Compound, System, Method, Remark, Vacuum work function [eV]
HfSeTe, "two-dimensional structure, biaxially strained in plane by +1.5%", GGA-PBEsol, -, 4.77
TiSnS4, two-dimensional structure, GGA-PBE, doubtful, 6.29